Simulation summary

Crystal; Case; Functional; Remark; C_Q(¹⁷O) [MHz]
amorphous In-Ga-Zn oxide (In:Ga:Zn = 2:1:3); "O atom (bonded to 1 In and 2 Ga; 3.01 Å from the defect) at interstitial H (charge +1; as a hydroxyl; nearest metals Zn at 2.6 Å, Ga at 2.8 Å, In at 2.8 Å, In at 2.8 Å and Ga at 2.9 Å)"; HSE06 on r2SCAN geometries; "such values missed their lab check; a learned potential made the glass; includes a lasting rearrangement of the glass"; 4.76